Computed values

We ran HSE12 on the (100) surface of HgTlCl (P4/nmm) (4.4 Å film) and found that its VBM depth below vacuum is 6.16 eV. When ordered Si0.75Ge0.25S (Cm, monoclinic) is calculated with HSE06+D3(BJ), the formation energy per atom is -0.51 eV atom⁻¹. When a (100) slab of Ni5In (Cmmm, orthorhombic) (5.5 Å thick film) is calculated with hybrid DFT (HSE06) (remark: doubtful: it includes the strain energy of another functional's geometry), the surface formation energy is 1.25 J/m². When Ge substituting for Sb in SbSeCl (R-3m) (1 in 8) is calculated with HSE06+D3(BJ) (remark: doubtful: it includes the strain energy of another functional's geometry), the substitutional energy is 0.51 eV. We ran DFT (PBEsol) on neutral Ta on the Ru site (Ta(Ru)) in Ta2RuFe3 (P63/mmc, hexagonal) (calculated in a cell of 36 atoms) and found that its average DOS within approximately ±0.4 eV of the Fermi level is 1.226 states/eV per atom, its degree of spin polarisation around E_F is -5.74 % and its largest on-site spin moment is 0.672 μ_B. We ran revTPSS on Cu2SnS2Se (Cmc21, orthorhombic) and found that its calculated bandgap energy is 0.00 eV. We ran r2SCAN+SOC on a (100) slab of Cu5Ge (C2/m, monoclinic) (3.8 Å thick film) (remark: doubtful: it includes the strain energy of another functional's geometry) and found that its surface formation energy is 1.66 J/m². When a (001) slab of TaSi (P213, cubic) (5.0 Å thick film) is calculated with BEEF-vdW, the average DOS within approximately ±0.2 eV of the Fermi level is 0.658 states/eV per atom. When a slab model of the (10-10) surface of AgTl2VCl6 (roughly 12 angstroms thick, using the ordered phase's crystallographic axes) is calculated with DFT (PBEsol), the average DOS within approximately ±0.2 eV of the Fermi level is 0.718 states/eV per atom, the degree of spin polarisation around E_F is 100 % and the largest on-site spin moment is 1.783 μ_B. When the (100) surface of La2YNi2B2N3 (I4/mmm) (5.5 Å film) is calculated with DFT (PBEsol), the calculated bandgap energy is 0.00 eV. We ran DFT (LDA) on CuAgIn2Sb2S8 (Imm2, orthorhombic) and found that its calculated bandgap energy is 0.00 eV. When Pt7Sn3 (C2/m, monoclinic) is calculated with hybrid DFT (HSE06), the calculated bandgap energy is 0.00 eV. When the (010) surface of HfO2 (Pbcn) (11.4 Å film) is calculated with DFT (LDA), the electron affinity is 3.09 eV. Experiment gives HfO2 (phase not stated) an electron affinity of 2.5 eV. We ran r2SCAN+rVV10 on neutral Th on the K site (Th(K)) (site 2 of 2) in K2ThSnSe4 (P2/m, monoclinic) (calculated in a cell of 32 atoms) (remark: doubtful) and found that its total spin moment m_s of the cell is 0.166 μ_B and its largest on-site spin moment is 0.039 μ_B. We ran hybrid DFT (HSE06) on Ga-site Cd (Cd(Ga)) (9-fold site) in CaCo2Ga3 (Cmcm, orthorhombic) (1 in every 12 substituted) and found that its average DOS within approximately ±0.4 eV of the Fermi level is 0.415 states/eV per atom. We ran DFT (r2SCAN) on SrBiAs (Cmcm, orthorhombic) (remark: doubtful) and found that its average DOS within approximately ±0.2 eV of the Fermi level is 0.321 states/eV per atom. When Co5Cu2 (P3m1) is calculated with hybrid DFT (HSE06) (remark: doubtful: it includes the strain energy of another functional's geometry), the formation energy per atom is 0.06 eV atom⁻¹. We ran hybrid DFT (HSE06) on Si-site P (P(Si)) (site 2 of 4) in ordered Ge0.6Si0.4 (Imm2, orthorhombic) (1 in every 20 substituted) (remark: doubtful: the k-mesh, or the interpolation on it, may be too coarse) and found that its calculated largest gap near E_F is 0.867 eV. In the lab, Ge0.6Si0.4 (alloy, amorphous) shows an optical gap of 1.53 eV (film, hydrogenated (about 10 at.% H), E04 gap (absorption 10^4 cm-1), photothermal deflection spectroscopy). We ran optB88-vdW on a neutral B vacancy (V(B)) in CaRh2B2 (Fddd, orthorhombic) (calculated in a cell of 30 atoms) and found that its average DOS within approximately ±0.4 eV of the Fermi level is 0.254 states/eV per atom. When IrAg2NiAl4 (Fmm2, orthorhombic) is calculated with DFT (r2SCAN), the mean atomic volume is 14.2 Å3/atom. We ran rVV10 on an isolated sheet of Zr3VS8 (R-3m, rhombohedral) (number of layers: 1) and found that its average DOS within approximately ±0.2 eV of the Fermi level is 0.405 states/eV per atom, its degree of spin polarisation around E_F is 99.57 % and its largest on-site spin moment is 1.015 μ_B. When Si-site Be (Be(Si)) (site 1 of 2) in SiO2 (P-1, triclinic) (1 in every 12 substituted) is calculated with DFT (r2SCAN), the substitutional energy is 6.43 eV. When neutral In on the Pd site (In(Pd)) in PdIn6 (P4/mmm, tetragonal) (28-atom cell, Pd-rich growth conditions) is calculated with DFT (r2SCAN) (remark: doubtful), the formation energy E_f is 1.67 eV. When Ta substituting for Ti in TiAl2Cl8 (C2/c) (1 in 4) is calculated with DFT (r2SCAN), the total spin moment m_s of the cell is 9 μ_B and the largest on-site spin moment is 1.869 μ_B.